DFT results

We ran DFT-HSE06 on Ru3 Zn1 (space group Pmmm, no. 47) (remark: without LO-TO splitting) and found that its maximum zone-center phonon frequency (no LO-TO splitting) is 285 cm^-1. We ran PBEsol+U on Fe2 Gd1 (space group F-43m, no. 216) and found that its average DOS within approximately ±0.2 eV of the Fermi level is 1.079 states/eV per atom, its electron spin polarization in an energy window around E_F is -12.73 % and its maximum spin magnetic moment on a single atom is 7.109 Bohr magnetons. We ran HISS+SOC on Ge1 Ta1 Y1 (space group P4/nmm, no. 129) (at the lattice parameters of YZrGe) and found that its calculated band gap is 0.00 eV. When Hf1 Te6 Ti2 (space group P-31m, no. 162) (-1% (0001) biaxial strain) is calculated with MS-B86bl, the calculated band gap is 0.00 eV. We ran DFT-r2SCAN on Mg2STe (space group R-3m) and found that its V/N is 21.7 Å³ per atom. When Al2 Au1 Nb1 (space group P4/mmm, no. 123) is calculated with PBEsol+DMFT, the maximum dynamically screened moment of a d shell in the paramagnetic state is 0.116 Bohr magnetons, the highest instantaneous on-site magnetic moment of the d electrons is 1.727 Bohr magnetons and the quasiparticle mass renormalisation is 1.100. When Cu2 Rh1 (space group I4/mmm, no. 139) is calculated with DFT-HSE06, the V/N is 12.5 Å³ per atom. When Au1 Ca1 Cu1 La1 (space group F-43m, no. 216) is calculated with SOGGA, the elastic stiffness constant C44 is 28.41 GPa, the Poisson's ratio from the Hill-averaged bulk and shear moduli is 0.325, the polycrystalline longitudinal sound velocity is 3.506 km s⁻¹, the isotropic aggregate V_S is 1.784 km s⁻¹ and the Debye temperature Θ_D from the average sound velocity is 209.1 K. When magnesium hafnate (space group R-3, no. 148) is calculated with DFT (LDA) (remark: doubtful: it includes the strain energy of another functional's geometry), the formation energy per atom is -3.58 eV/atom. We ran DFT-r2SCAN on Mg1 Y1 Zn1 (space group P-62m, no. 189) and found that its formation energy per atom is -0.12 eV/atom. When In3 Pd2 (space group P-3m1, no. 164) ([11-20] axis strained by +2%, remaining dimensions unchanged) is calculated with DFT-HSE06, the lowest zone-centre optic mode frequency (negative when imaginary) is 83.03 cm^-1. When L12 CrPd3 is calculated with DFT-PBEsol (remark: not the ground state; without LO-TO splitting), the maximum zone-center phonon frequency (no LO-TO splitting) is 231 cm^-1. We ran DFT-HSE06 on SrCaPtZn (space group F-43m) and found that its V/N is 24.9 Å³ per atom. We ran DFT-PBEsol on Al2 Ga1 Sb3 (space group I-4m2, no. 119) (at 1 GPa) and found that its calculated minimum direct band gap is 0.733 eV. When Cs2 Pd2 Pt1 Se4 (space group Fmmm, no. 69) (-1.5% (010) biaxial strain) is calculated with DFT-r2SCAN, the V/N is 29.1 Å³ per atom. We ran optB88-vdW on 3R-niobium diselenide and found that its lowest zone-centre optic mode frequency (negative when imaginary) is 123.8 cm^-1. We ran MS-B86bl on selenium(IV) oxide (space group P4_12_12, no. 92) and found that its formation energy per atom is -0.53 eV/atom. In the lab, SeO2 (P42/mbc) shows a formation enthalpy of -225.1 kJ/mol (298 K). We ran HSE12s on Cu1 Ga1 Mg1 Rh1 (space group F-43m, no. 216) and found that its V/N is 14.0 Å³ per atom. We ran PET-OMat-S (machine-learned potential) on Ga3 Sr1 (space group R-3m, no. 166) and found that its lowest zone-centre optic mode frequency (negative when imaginary) is 56.77 cm^-1. When Be2SnGeP4 (space group I-4) (-1.5% biaxial strain in the (001) plane, other dimensions held) is calculated with LAK, the calculated minimum direct band gap is 1.763 eV. When 2H-TaSe2 (space group P63/mmc) is calculated with r²SCAN+D3(BJ) (remark: without LO-TO splitting), the maximum zone-center phonon frequency (no LO-TO splitting) is 267 cm^-1. We ran DFT-PBEsol on As2 Ni1 Pd1 Zn2 (space group P-4m2, no. 115) (uniaxial strain ∥ [100]: +1.5%) and found that its average DOS within approximately ±0.2 eV of the Fermi level is 0.337 states/eV per atom, its E_strain is 0.333 meV atom⁻¹ and its longitudinal stress in uniaxial tension (+) or compression (−) is 0.775 GPa. We ran HISS+SOC on La1 N2 (space group C2/c, no. 15) and found that its V/N is 14.8 Å³ per atom. We ran DFT-PBEsol on Ga1 Si1 Ta4 (space group I422, no. 97) and found that its average DOS within approximately ±0.2 eV of the Fermi level is 0.551 states/eV per atom, its Hill shear modulus is 125.3 GPa, its E_VRH is 315.1 GPa, its elastic stiffness constant C11 is 344.2 GPa, its elastic stiffness constant C12 is 167.2 GPa and its elastic stiffness constant C13 is 143.6 GPa. When Au1 C2 Si1 Ta4 (space group P-6m2, no. 187) is calculated with DFT-r2SCAN, the electrical resistivity at 300 K is 40.4 μΩ·cm. We ran DFT-HSE06 on chalcopyrite zinc tin nitride (space group I-42d, no. 122) (-1% (001) biaxial strain) and found that its V/N is 13.4 Å³ per atom. We ran DFT-HSE06 on C1 Si3 (space group Pmn2_1, no. 31) and found that its calculated band gap is 0.00 eV. We ran PET-OMAD-S (machine-learned potential) on GaAl2As2Sb (space group Imm2) (+3.6% biaxial strain in the (010) plane) and found that its V/N is 26.0 Å³ per atom. We ran DFT-HSE06 on Ga6 In1 P7 (space group R3m, no. 160) (-2% (0001) biaxial strain) and found that its cell length a is 3.828 angstrom, its lattice constant c is 67.80 angstrom, its density is 4.343 g/cm^3, its ⟨d_NN⟩ is 2.359 angstrom, its min. In–1NN distance is 2.452 angstrom and its longest In–X distance (X = first-shell neighbor) is 2.539 angstrom. We ran DFT-r2SCAN on As1 Rh1 S1 (space group P2_13, no. 198) and found that its V/N is 16.3 Å³ per atom. We ran DFT (LDA) on Mg1 O6 Sc2 Sn1 (space group R3, no. 146) and found that its calculated band gap is 3.89 eV. We ran DFT-PBEsol on Ag1 Pt1 Sc1 (space group I4mm, no. 107) and found that its average DOS within approximately ±0.2 eV of the Fermi level is 0.515 states/eV per atom, its Fermi velocity averaged over the Fermi surface is 4.627 10⁵ m/s, its Hill shear modulus is 39.44 GPa, its E_VRH is 107.7 GPa, its elastic stiffness constant C11 is 155.9 GPa and its elastic stiffness constant C12 is 140.6 GPa.